CSi (P6₃mc, no. 186), Ta on Si's site at the C core of the Frank partial of vacancy type, 4H polytype, Burgers vector 1/4[0001], line along ⟨11-20⟩, fault plane (0001), lowest core structure found, one defect per 12.3 Å of line by r2SCAN -> distance from Ta to its nearest atom (at the core, charge +1) 2.00 Å, Löwdin charge of Ta (at the core, charge +1) 1.21 e, distance of its best site from the core's centre (charge +1) 2.4 Å, excess Voronoi volume of its best site in the clean core (charge +1) 10.4 %